Simulation summary

PBE predicts that Mg4Pd3Bi [P4/mmm, #123] has a theoretical density of 7.04 g/cc, a decomposition energy (negative if stable) of 45 meV atom⁻¹, a cohesive energy of the solid of 3.00 eV atom⁻¹ and an electronic density of states at the Fermi level N(EF) of 0.30 per eV per atom.